Calculated properties

According to r2SCAN+rVV10, Ag3IrCl8 in C222, #21 has a PDOS(EF) of silver 4d orbitals per eV per atom of Ag of 0.37, a PDOS(EF) of iridium 5d orbitals per eV per atom of Ir of 0.69 and a PDOS(EF) of chlorine 3p orbitals per eV per atom of Cl of 0.25.